Computed values

At the r2SCAN + SOC level, Rb2Au3Tl [Pmma, #51] (r2SCAN-optimized geometry with lattice parameters a < b < c) shows an areal ballistic conductance for transport normal to the (001) plane of 0.0537 ×10¹⁵ S/m², an areal ballistic conductance for transport normal to the (100) plane of 0.0698 ×10¹⁵ S/m², an areal ballistic conductance for transport normal to the (010) plane of 0.0553 ×10¹⁵ S/m², an areal ballistic conductance for transport normal to the (110) plane of 0.0673 ×10¹⁵ S/m², an areal ballistic conductance for transport normal to the (101) plane of 0.0654 ×10¹⁵ S/m² and an areal ballistic conductance for transport normal to the (011) plane of 0.0540 ×10¹⁵ S/m².
At the r2SCAN + SOC level, B27-TiB (remark: not checked against measurements) shows an areal ballistic conductance for transport normal to the (111) plane of 0.851 ×10¹⁵ S/m² and a direction-averaged specific Sharvin conductance of 0.714 ×10¹⁵ S/m².
According to HSE06, Zr5Sb4 [P63/mcm, #193] (relaxed using the r2SCAN functional) has an areal ballistic conductance for transport normal to the (0001) plane of 0.491 ×10¹⁵ S/m², an areal ballistic conductance for transport normal to the (10-10) plane of 0.305 ×10¹⁵ S/m², an areal ballistic conductance for transport normal to the (11-20) plane of 0.308 ×10¹⁵ S/m² and an areal ballistic conductance for transport normal to the (10-11) plane of 0.446 ×10¹⁵ S/m².
According to r2SCAN, CaNiIn2 [Cmcm, #63] (relaxed using the r2SCAN functional, a the shortest axis and b the longest) has an areal ballistic conductance for transport normal to the (111) plane of 0.523 ×10¹⁵ S/m².